Simulation summary

r²SCAN+rVV10 gives CdZn3Se2Te2 (space group R3m, No. 160) a theoretical smallest direct gap of 0.976 eV.